DFT results

Within MACE-MPA-0 (machine-learned potential), Sc4Al3Cu (space group Im-3m, cubic) (remark: doubtful: the cell and its end members may not have kept one structure) is found to have an energy of mixing from ScCu and ScAl in the Pm-3m structure of 6.587 meV/atom.
Within DFT-PBE, a MnCoPb(11-20) slab (space group P6_3/mmc, hexagonal) (thickness t = 4.5 Å) is found to have a net moment of 1.58 μB/atom.
Within WC, KLaTi2O6 (space group Fm-3m) is found to have a calculated band gap of 1.72 eV.
Within DFT (LDA), an actinium dihydride(111) slab (space group Fm-3m, cubic) (thickness t = 13.5 Å) (remark: doubtful: it includes the strain energy of another functional's geometry) is found to have a surface energy of 0.73 J/m2.
S substituting for Se in chalcopyrite AgGaSe2 (space group I-42d) (1 in 16) was studied in DFT-PBE, where its substitution energy equals -0.08 eV.
Ru2CoNiSi8 (space group C2/m, monoclinic) was studied in MS2, where its density of states within about 0.4 eV of the Fermi level equals 0.210 states/eV per atom.
Within PBE0, a Mn_Zn center (next to 3 Se and 1 Te) in Zn2HgSeTe2 (space group P3m1, trigonal) (sublattice concentration 1/8) (remark: doubtful) is found to have a net spin moment of the cell of 5 μB and a largest spin moment on one atom of 4.470 μB.
A sheet of TiSnSe2S2 was studied in PET-MAD-S 1.6 (machine-learned potential), where its energy of mixing from TiSnS4 and TiSnSe4 as such sheets equals -2.155 meV/atom.
A nanosheet of Ta2PdSe6 (space group C2/m, monoclinic) (1-layer slab) was studied in DFT-PBE (remark: doubtful: it includes the strain energy of another functional's geometry), where its cleavage energy equals -0.09 J/m2.
Within PET-MAD-S 1.6 (machine-learned potential), a Sn_Sb center in Nb6BiSb (space group Pm-3, cubic) (sublattice concentration 1/4) is found to have a substitution energy of 0.49 eV.
Within DFT (LDA), the (010) surface of PdNiSi2 (space group Pmc21) (5.9 Å film) is found to have a work function of 4.59 eV.
The (001) surface of orthorhombic InS (space group Pnnm) (5.9 Å film) was studied in DFT-PBEsol, where its surface energy equals 0.66 J/m2.